Computed values

## tetragonal HfN₃Sc₂ in No. 139
r2SCAN meta-GGA results
net spin moment: 0.00 μB/atom

## cubic O₄Pd₃Sr in No. 223
r2SCAN+rVV10 results
net spin moment: 0.00 μB/atom

## LiCdAl3As4 in P-43m
r2SCAN+rVV10 results
net spin moment: 0.00 μB/atom

## TlTaF6 in R-3
r2SCANh results
net spin moment: 0.00 μB/atom